compound, space group, case, theory, result
Cr9 Hf1, "P4/mmm, #123", -, r2SCAN+rVV10, density 7.83 g cm⁻³; energy relative to competing phases 60 meV per atom; cohesive energy Ec 3.98 eV atom⁻¹; DOS at the Fermi level 0.21 per eV per atom
Sr2Pd6Cu, R-3m, -, r2SCAN, density 8.60 g cm⁻³; cohesive energy Ec 3.97 eV atom⁻¹; DOS at the Fermi level 0.69 per eV per atom
Ba2 I1 Ni2 O12 Te1, "C2, #5", -, r2SCAN+U, average volume per atom 15 Å3/atom
C1 Fe1 Ge1 Ho1 Mn1, "C2/m, #12", -, r2SCAN, density 8.35 g cm⁻³; energy relative to competing phases 54 meV per atom; DOS at the Fermi level 0.40 per eV per atom
Lu2MoO5, C2/m, -, r2SCAN, average volume per atom 13 Å3/atom
Bi2 O6 Pt1, "P21/c, #14", -, r2SCAN+rVV10, density 9.92 g cm⁻³; energy relative to competing phases 92 meV per atom; cohesive energy Ec 4.11 eV atom⁻¹
TiW4Si3, I4/mcm, (111) surface, r2SCAN, γ_surf 2.5 J/m^2
As1 Au1 C1, "P-3, #147", -, r2SCAN+rVV10, average volume per atom 17 Å3/atom